2H-NaTaS2 was studied in DD-RSH-CAM with spin-orbit coupling, where its computed band-gap energy equals 1.1 eV.